First-principles data

Sr(001)/LaOCl(001) interface
functional: r2SCAN+rVV10 with HSE06 band edges
electron barrier: 0.440 eV